DFT results

## monoclinic YSc4In3N8 (space group C2/m, No. 12), O_N defect (next to 2 In, 2 Sc and 2 Y), substitution level 1/16
r2SCAN+D3(BJ) results
substitution energy E_sub: -2.4 eV

## cubic TaNbW2 (space group Fm-3m, No. 225)
DFT (PBEsol) results
V/N: 16 Å3/atom

## tetragonal Rh2PdZn3 (space group P4/mmm, No. 123)
DFT (PBEsol) results
D(E) averaged from about 0.4 eV below to about 0.4 eV above E_F: 0.495 states/eV per atom

## tetragonal LaRuGeSi2 (space group I4mm, No. 107)
r2SCAN meta-GGA results
D(E) averaged from about 0.4 eV below to about 0.4 eV above E_F: 0.357 states/eV per atom

## GdNi4Ge (space group Cmmm)
MACE-MPA-0 (machine-learned potential) results
shear modulus (VRH average): 66.13 GPa
VRH Young's modulus: 172.9 GPa
polycrystalline Poisson's ratio ν (Hill average): 0.307
longitudinal wave velocity of the polycrystalline aggregate: 5.134 km s⁻¹
polycrystalline shear wave velocity: 2.708 km s⁻¹
Debye temperature from elastic wave velocities: 371.7 K

## Ru2Ir3Zn (space group P4/mmm), (110) surface, 5.7 Å film
DFT (PBEsol) results
electron work function: 5.2 eV

## cubic VCo3 (space group Pm-3m, No. 221), Nb_Co defect, 8.33% Nb doping
HSE12 results
D(E) averaged from about 0.4 eV below to about 0.4 eV above E_F: 0.345 states/eV per atom

## cubic Ba3RaF8 (space group Pm-3m, No. 221)
r2SCAN meta-GGA results
incompressibility: 60 GPa

## monoclinic In2Ga2AlP4Sb (space group Pm, No. 6)
r2SCAN meta-GGA results
avg. distance from In to its 4 NNs: 2.594 Å
avg. distance from Ga to its 4 NNs: 2.453 Å

## monoclinic Ti4Ni4Ge3Si (space group Pm, No. 6), Zn_Ni defect (site 1 of 4), substitution level 1/8
DFT (PBEsol) results
D(E) averaged from about 0.4 eV below to about 0.4 eV above E_F: 0.582 states/eV per atom

## tetragonal MoNi8 (space group I4/mmm, No. 139), V_Ni (q = 0) defect (next to 2 Mo and 10 Ni), 27-atom host supercell, Mo-rich regime
GAM results
remark: doubtful: it includes the strain energy of another functional's geometry
E_form: 2.3 eV

## cubic Mo6SbAs (space group Pm-3, No. 200)
SG4 results
D(E) averaged from about 0.4 eV below to about 0.4 eV above E_F: 0.681 states/eV per atom
shear modulus (VRH average): 102.1 GPa
VRH Young's modulus: 269.2 GPa
Γ-point frequency of the computational cell's topmost phonon branch: 267.8 cm-1
alloy formation enthalpy from the Pm-3n parent compounds Mo3As and Mo3Sb: 23.35 meV atom⁻¹
polycrystalline Poisson's ratio ν (Hill average): 0.318